Simulation summary

## InGaZnO4 with an amorphous structure, O atom (bonded to 1 In, 1 Ga and 1 Zn; 3.46 Å from the defect) at an O vacancy (charge 0; the missing O was bonded to 2 Ga and 1 Zn; nearest metals Ga at 1.6 Å, Zn at 1.6 Å, Ga at 1.7 Å, Zn at 3.1 Å and In at 3.3 Å)
HSE06 on r²SCAN geometries results
remark: such values missed their lab check; a learned potential made the glass
¹⁷O QCC (C_Q): 4.30 MHz